a collision-limit estimate on CCSD(T)//PBE0-D3(BJ) run on gas-phase reaction ReCl6 → ReCl5 + Cl (remark: not checked against measurements; spin-orbit coupling is treated only roughly; the program warned about an electronic state) finished: log10 of an upper bound on the high-pressure rate constant in s⁻¹ at 200 °C = 5.3, log10 of an upper bound on the high-pressure rate constant in s⁻¹ at 300 °C = 7.4, log10 of an upper bound on the high-pressure rate constant in s⁻¹ at 400 °C = 8.8
a collision-limit estimate on r²SCAN-D4//PBE0-D3(BJ) run on gas-phase reaction IrCp(CO)(NCMe) → IrCp(NCMe) + CO, NCMe: acetonitrile (remark: not checked against measurements) finished: log10 of an upper bound on the high-pressure rate constant in s⁻¹ at 200 °C = -12.6, log10 of an upper bound on the high-pressure rate constant in s⁻¹ at 300 °C = -7.1, log10 of an upper bound on the high-pressure rate constant in s⁻¹ at 400 °C = -3.3
a collision-limit estimate on PBE0-D3(BJ) run on the gas-phase reaction HfCl4(py) → HfCl4 + pyridine, py: pyridine (remark: not checked against measurements) finished: log10 of an upper bound on the high-pressure rate constant in s⁻¹ at 200 °C = 7.6, log10 of an upper bound on the high-pressure rate constant in s⁻¹ at 300 °C = 9.4, log10 of an upper bound on the high-pressure rate constant in s⁻¹ at 400 °C = 10.6
a collision-limit estimate on ωB97M(2)//PBE0-D3(BJ) run on the gas-phase reaction Si(OMe)3(OEt) → Si(OMe)2(OEt) + OMe (remark: not checked against measurements) finished: log10 of an upper bound on the high-pressure rate constant in s⁻¹ at 200 °C = -37.8, log10 of an upper bound on the high-pressure rate constant in s⁻¹ at 300 °C = -27.8, log10 of an upper bound on the high-pressure rate constant in s⁻¹ at 400 °C = -20.7
a collision-limit estimate on ωB97M-V//PBE0-D3(BJ) run on gas-phase reaction SbCl2(SH) → SbCl2 + SH (remark: not checked against measurements) finished: log10 of an upper bound on the high-pressure rate constant in s⁻¹ at 200 °C = -10.2, log10 of an upper bound on the high-pressure rate constant in s⁻¹ at 300 °C = -5.4, log10 of an upper bound on the high-pressure rate constant in s⁻¹ at 400 °C = -2.0
a collision-limit estimate on r²SCAN-D4//PBE0-D3(BJ) run on gas-phase reaction Al(CH2Ph)Cl2 → AlCl2 + CH2Ph (remark: not checked against measurements) finished: log10 of an upper bound on the high-pressure rate constant in s⁻¹ at 200 °C = -9.9, log10 of an upper bound on the high-pressure rate constant in s⁻¹ at 300 °C = -4.8, log10 of an upper bound on the high-pressure rate constant in s⁻¹ at 400 °C = -1.2
a collision-limit estimate on CCSD(T)//PBE0-D3(BJ) run on gas-phase reaction PdCp(allyl) → Pd(allyl) + Cp (remark: not checked against measurements) finished: log10 of an upper bound on the high-pressure rate constant in s⁻¹ at 200 °C = -17.7, log10 of an upper bound on the high-pressure rate constant in s⁻¹ at 300 °C = -11.0, log10 of an upper bound on the high-pressure rate constant in s⁻¹ at 400 °C = -6.3
a collision-limit estimate on r²SCAN-D4//PBE0-D3(BJ) run on the gas-phase reaction LaCp3(OH2) → LaCp3 + H2O (remark: not checked against measurements) finished: log10 of an upper bound on the high-pressure rate constant in s⁻¹ at 200 °C = 9.9, log10 of an upper bound on the high-pressure rate constant in s⁻¹ at 300 °C = 10.9, log10 of an upper bound on the high-pressure rate constant in s⁻¹ at 400 °C = 11.6
a collision-limit estimate on r²SCAN-D4//PBE0-D3(BJ) run on gas-phase reaction Rh(MeCp)(C4H6) → Rh(MeCp) + butadiene, C4H6: butadiene (remark: not checked against measurements) finished: log10 of an upper bound on the high-pressure rate constant in s⁻¹ at 200 °C = -17.7, log10 of an upper bound on the high-pressure rate constant in s⁻¹ at 300 °C = -10.9, log10 of an upper bound on the high-pressure rate constant in s⁻¹ at 400 °C = -6.2
a collision-limit estimate on PBE0-D3(BJ) run on gas-phase reaction Zr(OH)3 → Zr(OH)2 + OH (remark: not checked against measurements; a ground state's spin is unsure) finished: log10 of an upper bound on the high-pressure rate constant in s⁻¹ at 200 °C = -43.7, log10 of an upper bound on the high-pressure rate constant in s⁻¹ at 300 °C = -33.2, log10 of an upper bound on the high-pressure rate constant in s⁻¹ at 400 °C = -25.8
a collision-limit estimate on PBE0-D3(BJ) run on gas-phase reaction Ga(NHtBu)3 → Ga(NHtBu)2 + NHtBu (remark: not checked against measurements) finished: log10 of an upper bound on the high-pressure rate constant in s⁻¹ at 200 °C = -15.2, log10 of an upper bound on the high-pressure rate constant in s⁻¹ at 300 °C = -8.9, log10 of an upper bound on the high-pressure rate constant in s⁻¹ at 400 °C = -4.4
a collision-limit estimate on ωB97M-V//PBE0-D3(BJ) run on gas-phase reaction AlCl2Br → AlClBr + Cl (remark: not checked against measurements) finished: log10 of an upper bound on the high-pressure rate constant in s⁻¹ at 200 °C = -36.3, log10 of an upper bound on the high-pressure rate constant in s⁻¹ at 300 °C = -27.0, log10 of an upper bound on the high-pressure rate constant in s⁻¹ at 400 °C = -20.5
a collision-limit estimate on ωB97M-V//PBE0-D3(BJ) run on gas-phase reaction Cu(acac)(PF3) → Cu(acac) + PF3, acac: acetylacetonato (remark: not checked against measurements) finished: log10 of an upper bound on the high-pressure rate constant in s⁻¹ at 200 °C = 3.5, log10 of an upper bound on the high-pressure rate constant in s⁻¹ at 300 °C = 6.0, log10 of an upper bound on the high-pressure rate constant in s⁻¹ at 400 °C = 7.8
a collision-limit estimate on ωB97M-V//PBE0-D3(BJ) run on the gas-phase reaction Sr(triaz)2 → Sr(triaz) + triaz, triaz: 1,3-diisopropyltriazenido (remark: not checked against measurements) finished: log10 of an upper bound on the high-pressure rate constant in s⁻¹ at 200 °C = -25.0, log10 of an upper bound on the high-pressure rate constant in s⁻¹ at 300 °C = -17.0, log10 of an upper bound on the high-pressure rate constant in s⁻¹ at 400 °C = -11.4
a collision-limit estimate on ωB97M-V//PBE0-D3(BJ) run on gas-phase reaction [BH2Et]2 → 2 BH2Et (remark: not checked against measurements) finished: log10 of an upper bound on the high-pressure rate constant in s⁻¹ at 200 °C = 5.7, log10 of an upper bound on the high-pressure rate constant in s⁻¹ at 300 °C = 8.3, log10 of an upper bound on the high-pressure rate constant in s⁻¹ at 400 °C = 10.0
a collision-limit estimate on ωB97M-V//PBE0-D3(BJ) run on the gas-phase reaction TiH4 → TiH3 + H (remark: not checked against measurements) finished: log10 of an upper bound on the high-pressure rate constant in s⁻¹ at 200 °C = -7.7, log10 of an upper bound on the high-pressure rate constant in s⁻¹ at 300 °C = -3.3, log10 of an upper bound on the high-pressure rate constant in s⁻¹ at 400 °C = -0.3
a collision-limit estimate on ωB97M-V//PBE0-D3(BJ) run on gas-phase reaction HfEt(NMe2)3 → Hf(NMe2)3 + Et (remark: not checked against measurements) finished: log10 of an upper bound on the high-pressure rate constant in s⁻¹ at 200 °C = -15.3, log10 of an upper bound on the high-pressure rate constant in s⁻¹ at 300 °C = -9.3, log10 of an upper bound on the high-pressure rate constant in s⁻¹ at 400 °C = -5.0
a collision-limit estimate on ωB97M(2)//PBE0-D3(BJ) run on gas-phase reaction BHBr2 → BBr2 + H (remark: not checked against measurements) finished: log10 of an upper bound on the high-pressure rate constant in s⁻¹ at 200 °C = -31.3, log10 of an upper bound on the high-pressure rate constant in s⁻¹ at 300 °C = -22.9, log10 of an upper bound on the high-pressure rate constant in s⁻¹ at 400 °C = -17.0
a collision-limit estimate on ωB97M-V//PBE0-D3(BJ) run on gas-phase reaction ZnMe(OH) → ZnMe + OH (remark: not checked against measurements) finished: log10 of an upper bound on the high-pressure rate constant in s⁻¹ at 200 °C = -30.1, log10 of an upper bound on the high-pressure rate constant in s⁻¹ at 300 °C = -21.9, log10 of an upper bound on the high-pressure rate constant in s⁻¹ at 400 °C = -16.2
a collision-limit estimate on r²SCAN-D4//PBE0-D3(BJ) run on gas-phase reaction Zn(acac)2(PMe3) → Zn(acac)2 + PMe3, acac: acetylacetonato (remark: not checked against measurements) finished: log10 of an upper bound on the high-pressure rate constant in s⁻¹ at 200 °C = 12.0, log10 of an upper bound on the high-pressure rate constant in s⁻¹ at 300 °C = 12.9
a collision-limit estimate on ωB97M-V//PBE0-D3(BJ) run on gas-phase reaction TiEt(NMe2)3 → Ti(NMe2)3 + Et (remark: not checked against measurements) finished: log10 of an upper bound on the high-pressure rate constant in s⁻¹ at 200 °C = -7.1, log10 of an upper bound on the high-pressure rate constant in s⁻¹ at 300 °C = -2.5, log10 of an upper bound on the high-pressure rate constant in s⁻¹ at 400 °C = 0.7
a collision-limit estimate on ωB97M(2)//PBE0-D3(BJ) run on gas-phase reaction GeCl3(iPr-amd) → GeCl3 + iPr-amd, iPr-amd: N,N'-diisopropylacetamidinato (remark: not checked against measurements) finished: log10 of an upper bound on the high-pressure rate constant in s⁻¹ at 200 °C = -16.1, log10 of an upper bound on the high-pressure rate constant in s⁻¹ at 300 °C = -9.6, log10 of an upper bound on the high-pressure rate constant in s⁻¹ at 400 °C = -5.1
a collision-limit estimate on ωB97M-V//PBE0-D3(BJ) run on gas-phase reaction LaHCl2 → LaCl2 + H (remark: not checked against measurements) finished: log10 of an upper bound on the high-pressure rate constant in s⁻¹ at 200 °C = -17.2, log10 of an upper bound on the high-pressure rate constant in s⁻¹ at 300 °C = -11.5, log10 of an upper bound on the high-pressure rate constant in s⁻¹ at 400 °C = -7.4
a collision-limit estimate on ωB97M-V//PBE0-D3(BJ) run on gas-phase reaction SnH3(OtBu) → SnH2(OtBu) + H (remark: not checked against measurements) finished: log10 of an upper bound on the high-pressure rate constant in s⁻¹ at 200 °C = -17.3, log10 of an upper bound on the high-pressure rate constant in s⁻¹ at 300 °C = -11.4, log10 of an upper bound on the high-pressure rate constant in s⁻¹ at 400 °C = -7.2
a collision-limit estimate on ωB97M(2)//PBE0-D3(BJ) run on gas-phase reaction SnMe3(SiCl3) → SnMe3 + SiCl3 (remark: not checked against measurements) finished: log10 of an upper bound on the high-pressure rate constant in s⁻¹ at 200 °C = -13.7, log10 of an upper bound on the high-pressure rate constant in s⁻¹ at 300 °C = -7.9, log10 of an upper bound on the high-pressure rate constant in s⁻¹ at 400 °C = -3.8
a collision-limit estimate on r²SCAN-D4//PBE0-D3(BJ) run on the gas-phase reaction GaEtCl2 → GaCl2 + Et (remark: not checked against measurements) finished: log10 of an upper bound on the high-pressure rate constant in s⁻¹ at 200 °C = -10.5, log10 of an upper bound on the high-pressure rate constant in s⁻¹ at 300 °C = -5.2, log10 of an upper bound on the high-pressure rate constant in s⁻¹ at 400 °C = -1.6
a collision-limit estimate on ωB97M-V//PBE0-D3(BJ) run on gas-phase reaction MoCl5(SH) → MoCl5 + SH (remark: not checked against measurements; unsure, as CCSD(T) disagrees) finished: log10 of an upper bound on the high-pressure rate constant in s⁻¹ at 200 °C = 12.8
a collision-limit estimate on r²SCAN-D4//PBE0-D3(BJ) run on gas-phase reaction [Ba(OH)2]2 → 2 Ba(OH)2 (remark: not checked against measurements) finished: log10 of an upper bound on the high-pressure rate constant in s⁻¹ at 200 °C = -5.0, log10 of an upper bound on the high-pressure rate constant in s⁻¹ at 300 °C = -1.1, log10 of an upper bound on the high-pressure rate constant in s⁻¹ at 400 °C = 1.6
a collision-limit estimate on r²SCAN-D4//PBE0-D3(BJ) run on gas-phase reaction Hf(OH)(OMe)3 → Hf(OH)(OMe)2 + OMe (remark: not checked against measurements) finished: log10 of an upper bound on the high-pressure rate constant in s⁻¹ at 200 °C = -32.0, log10 of an upper bound on the high-pressure rate constant in s⁻¹ at 300 °C = -23.1, log10 of an upper bound on the high-pressure rate constant in s⁻¹ at 400 °C = -16.8
a collision-limit estimate on ωB97M-V//PBE0-D3(BJ) run on gas-phase reaction LaCp2I → LaCp2 + I (remark: not checked against measurements) finished: log10 of an upper bound on the high-pressure rate constant in s⁻¹ at 200 °C = -28.1, log10 of an upper bound on the high-pressure rate constant in s⁻¹ at 300 °C = -20.5, log10 of an upper bound on the high-pressure rate constant in s⁻¹ at 400 °C = -15.1
a collision-limit estimate on ωB97M(2)//PBE0-D3(BJ) run on gas-phase reaction [MgEt2]2 → 2 MgEt2 (remark: not checked against measurements) finished: log10 of an upper bound on the high-pressure rate constant in s⁻¹ at 200 °C = 7.4, log10 of an upper bound on the high-pressure rate constant in s⁻¹ at 300 °C = 9.5, log10 of an upper bound on the high-pressure rate constant in s⁻¹ at 400 °C = 11.0
a collision-limit estimate on r²SCAN-D4//PBE0-D3(BJ) run on gas-phase reaction IrCp(CO)(CNMe) → IrCp(CNMe) + CO, CNMe: methyl isocyanide (remark: not checked against measurements; a ground state's spin is unsure) finished: log10 of an upper bound on the high-pressure rate constant in s⁻¹ at 200 °C = -14.6, log10 of an upper bound on the high-pressure rate constant in s⁻¹ at 300 °C = -8.8, log10 of an upper bound on the high-pressure rate constant in s⁻¹ at 400 °C = -4.6